First-principles data

1. Ge substituted at the Zr position in non-crystalline Zr$_{41}$Si$_{11}$N$_{48}$, site average: PBEsol on r2SCAN geometries (remark: not checked against measurements; a learned potential made the glass; other atoms move most in some hops; some hops differ from the host atom's; sites were chosen for an easy hop of the host's atom) difference in vacancy-mediated diffusion activation energy from Zr self-diffusion, taken as barrier difference less vacancy binding energy -1.32 eV